DFT results

Task: estimate the r2SCAN+rVV10 result for CsHoCdTe3 in Cmcm (evaluated at temperature T = 300 K).
Answer: a-axis lattice thermal conductivity 1.6 W m-1 K-1, lattice thermal conductivity κl in the b direction 0.46 W m-1 K-1 and lattice part of the thermal conductivity along c 1.2 W m-1 K-1

Q: What does r2SCAN+U give for Na2CaVO(PO4)2 in Pnma (evaluated at temperature T = 600 K)?
A: The κL is 1.6 W m-1 K-1, the lattice thermal conductivity without isotope scattering is 1.6 W m-1 K-1, the lattice thermal conductivity κL for 100 nm grains is 1.6 W m-1 K-1, the thermal diffusivity due to phonons is 0.52 mm²/s, the volumetric specific heat at constant volume is 3.16 MJ/(m³ K) and the heat-capacity-weighted anharmonic linewidth (% of frequency) is 5.6.

Task: estimate the r2SCAN+U result for Cr2TiO5 in Cmcm (evaluated at temperature T = 300 K).
Answer: κL 30 W m-1 K-1, lattice thermal conductivity without isotope scattering 31 W m-1 K-1, lattice thermal conductivity κL for 100 nm grains 14 W m-1 K-1, thermal diffusivity due to phonons 11 mm²/s, volumetric specific heat at constant volume 2.69 MJ/(m³ K) and heat-capacity-weighted anharmonic linewidth (% of frequency) 0.92

Q: What does r2SCAN meta-GGA give for Ca2NCl in R-3m (evaluated at temperature T = 300 K)?
A: The κL is 7.3 W m-1 K-1, the lattice thermal conductivity without isotope scattering is 7.6 W m-1 K-1, the lattice thermal conductivity κL for 100 nm grains is 5.9 W m-1 K-1, the thermal diffusivity due to phonons is 3.8 mm²/s, the volumetric specific heat at constant volume is 1.94 MJ/(m³ K) and the heat-capacity-weighted anharmonic linewidth (% of frequency) is 1.9.

Q: What does r2SCAN+rVV10 give for ScInS3 in Cmc21 (at 600 K)?
A: The a-axis lattice thermal conductivity is 3.7 W m-1 K-1, the lattice thermal conductivity κl in the b direction is 0.73 W m-1 K-1 and the lattice part of the thermal conductivity along c is 2.7 W m-1 K-1.

Q: What does r2SCAN meta-GGA give for Ga2Al2GeO8 in C2/m (at 300 K)?
A: The κL is 17 W m-1 K-1, the lattice thermal conductivity without isotope scattering is 17 W m-1 K-1, the lattice thermal conductivity κL for 100 nm grains is 9.6 W m-1 K-1, the thermal diffusivity due to phonons is 6.3 mm²/s, the volumetric specific heat at constant volume is 2.71 MJ/(m³ K) and the heat-capacity-weighted anharmonic linewidth (% of frequency) is 1.3.

Q: What does r2SCAN+rVV10 give for Sr5CaSe6 in C2/m (at 300 K)?
A: The κL is 8.7 W m-1 K-1, the lattice thermal conductivity without isotope scattering is 9.0 W m-1 K-1, the lattice thermal conductivity κL for 100 nm grains is 5.6 W m-1 K-1, the thermal diffusivity due to phonons is 6.4 mm²/s, the volumetric specific heat at constant volume is 1.35 MJ/(m³ K) and the heat-capacity-weighted anharmonic linewidth (% of frequency) is 0.74.

Q: What does r2SCAN+rVV10 give for SrGa2Te2Se2 in Cccm (evaluated at temperature T = 600 K)?
A: The a-axis lattice thermal conductivity is 1.3 W m-1 K-1, the lattice thermal conductivity κl in the b direction is 0.65 W m-1 K-1 and the lattice part of the thermal conductivity along c is 0.55 W m-1 K-1.

Q: What does r2SCAN meta-GGA give for YPS in Pnma (evaluated at temperature T = 600 K)?
A: The κL is 3.2 W m-1 K-1, the lattice thermal conductivity without isotope scattering is 3.2 W m-1 K-1, the lattice thermal conductivity κL for 100 nm grains is 2.7 W m-1 K-1, the thermal diffusivity due to phonons is 1.6 mm²/s, the volumetric specific heat at constant volume is 2.01 MJ/(m³ K) and the heat-capacity-weighted anharmonic linewidth (% of frequency) is 2.1.

Task: estimate the r2SCAN+rVV10 result for BaMnS2 in Cmcm (evaluated at temperature T = 300 K).
Answer: a-axis lattice thermal conductivity 2.1 W m-1 K-1, lattice thermal conductivity κl in the b direction 1.4 W m-1 K-1 and lattice part of the thermal conductivity along c 1.2 W m-1 K-1

Task: estimate the r2SCAN meta-GGA result for CuNbO3F in P-1 (evaluated at temperature T = 600 K).
Answer: κL 3.8 W m-1 K-1, lattice thermal conductivity without isotope scattering 3.8 W m-1 K-1, lattice thermal conductivity κL for 100 nm grains 3.2 W m-1 K-1, thermal diffusivity due to phonons 1.2 mm²/s, volumetric specific heat at constant volume 3.07 MJ/(m³ K) and heat-capacity-weighted anharmonic linewidth (% of frequency) 4.5

Q: What does r2SCAN meta-GGA give for YHf2F11 in Ibam (evaluated at temperature T = 300 K)?
A: The a-axis lattice thermal conductivity is 1.7 W m-1 K-1, the lattice thermal conductivity κl in the b direction is 1.5 W m-1 K-1 and the lattice part of the thermal conductivity along c is 0.98 W m-1 K-1.

Task: estimate the r2SCAN+U result for La2CoTiO6 in P21/c (evaluated at temperature T = 600 K).
Answer: a-axis lattice thermal conductivity 2.4 W m-1 K-1, lattice thermal conductivity κl in the b direction 1.9 W m-1 K-1 and lattice part of the thermal conductivity along c 2.4 W m-1 K-1

Q: What does r2SCAN+U give for Ba2MnNbO6 in I4/mmm (at 600 K)?
A: The a-axis lattice thermal conductivity is 3.7 W m-1 K-1, the lattice thermal conductivity κl in the b direction is 3.7 W m-1 K-1 and the lattice part of the thermal conductivity along c is 2.5 W m-1 K-1.

Q: What does r2SCAN meta-GGA give for Ba2NbWN5 in Cmc21 (evaluated at temperature T = 300 K)?
A: The a-axis lattice thermal conductivity is 6.6 W m-1 K-1, the lattice thermal conductivity κl in the b direction is 1.7 W m-1 K-1 and the lattice part of the thermal conductivity along c is 2.3 W m-1 K-1.

Task: estimate the r2SCAN+U result for perovskite InCrO3 (evaluated at temperature T = 600 K).
Answer: κL 2.2 W m-1 K-1, lattice thermal conductivity without isotope scattering 2.2 W m-1 K-1, lattice thermal conductivity κL for 100 nm grains 1.9 W m-1 K-1, thermal diffusivity due to phonons 0.61 mm²/s, volumetric specific heat at constant volume 3.65 MJ/(m³ K) and heat-capacity-weighted anharmonic linewidth (% of frequency) 7.2